DFT results

RbLiCu$_2$Br$_4$ [I222, No. 23] was studied in MS2 (remark: doubtful: it includes the strain energy of another functional's geometry), where its energy of formation equals -1.01 eV per atom.
BaCaP$_2$As$_2$ [P$\bar{1}$, No. 2] was studied in r²SCAN, where its energy of formation equals -0.82 eV per atom.
CaMg3SnN4 [Cm] was studied in GGA-PBEsol, where its energy of formation equals -0.65 eV per atom.
Within r²SCAN, Ba$_3$Sc$_2$WO$_9$ [P$\bar{3}$m1, No. 164] is found to have an energy of formation of -3.33 eV per atom.
TaNbSi4 [Cm] was studied in WC (remark: doubtful: it includes the strain energy of another functional's geometry), where its energy of formation equals -0.16 eV per atom.
Ni$_5$Al$_3$ [Im$\bar{3}$m, No. 229] was studied in RPA@PBEsol (remark: doubtful: it includes the strain energy of another functional's geometry), where its energy of formation equals -0.46 eV per atom.
CsPd$_2$H [Fd$\bar{3}$m, No. 227] was studied in MACE-MPA-0 (machine-learned potential), where its energy of formation equals -0.17 eV per atom.
BaSeS [Cmcm] was studied in vdW-DF3-opt1, where its energy of formation equals -1.50 eV per atom.
Within r²SCAN+D3(BJ)-ATM+SOC, PdInAgCu [P4mm, No. 99] is found to have an energy of formation of -0.08 eV per atom.
Within PET-MAD-S 1.6 (machine-learned potential), Sn$_3$C$_3$Pb$_2$ [R3m, No. 160] is found to have an energy of formation of 0.79 eV per atom.
Within r²SCAN, In$_3$Al$_2$Sb$_5$ [I$\bar{4}$m2, No. 119] is found to have an energy of formation of -0.24 eV per atom.
ZnCd3S4 [I-42m] was studied in r²SCAN, where its energy of formation equals -0.86 eV per atom.
CaNi$_2$Si$_2$N [I4/mmm, No. 139] was studied in LDA (remark: doubtful: it includes the strain energy of another functional's geometry), where its energy of formation equals -0.95 eV per atom.
Within PET-OMat-S (machine-learned potential), NaInSe$_2$ [P$\bar{3}$m1, No. 164] is found to have an energy of formation of -0.80 eV per atom.
Within GGA-PBEsol, TiPdSi [F$\bar{4}$3m, No. 216] is found to have an energy of formation of -0.70 eV per atom.
Within r²SCAN, Ga$_3$AlPAs$_3$ [Pmm2, No. 25] is found to have an energy of formation of -0.52 eV per atom.